DFT results

Formula; System; Method; Remark; Result
a free-standing (-111) film of 3 cation layers cut from monoclinic (P21/c) Hf0.5Zr0.5O2; Hf and Zr in alternate planes, with 4 H2O taken up on each face per 44 Å² cell; HSE06 on r²SCAN+rVV10 geometries; "not checked against measurements; some molecules are loosely bound and turn easily; sensitive to the arrangement of H; the k-mesh can miss a band edge"; "ionisation energy (mean of both faces) 6.34 eV; electron affinity (mean of both faces) 0.73 eV; calculated band gap (counting any surface states) 5.61 eV"
a free-standing (100) film of 6 cation layers cut from antipolar orthorhombic (Pbca) ZrO2; indexed on a 10.1 × 5.3 × 5.1 Å cell, 1×2 cell, bare; one-shot HSE06 on r²SCAN+rVV10 orbitals and geometries; "this method missed its lab check; the k-mesh can miss a band edge"; ionisation energy (from the bulk band edge, mean of both faces) 8.52 eV
slab model of the tetragonal HfO2 (110) surface (P42/nmc, free-standing, 6 cation layers); clean surfaces, biaxial strain ε = -1.5%, indices of the 3.6 × 3.6 × 5.2 Å bulk cell; HSE06 on r²SCAN+rVV10 geometries; "not checked against measurements; it may have no barrier to the lower form; only metastable; the k-mesh can miss a band edge"; "ionisation energy (mean of both faces) 8.46 eV; electron affinity (mean of both faces) 3.24 eV; calculated band gap (counting any surface states) 5.22 eV"